Crystal & Case & Theory & Si–N_LG distance (LG: leaving group) [Å] & Silicon–oxygen distance in the new bond [Å] & Angle between the newly formed bond and the leaving-group bond [deg] \\
\hline
first intermediate in the aqueous cleavage of the Si-N bond of Si(NH2)2F-NHSiH3 (a cluster model of silicon nitride) by NH2OH (by its O) & 3 further explicit waters, etchant at 1 mol/L, associative path; at this point: adduct & B3LYP-D4/C-PCM & 1.736 & 1.947 & 90 \\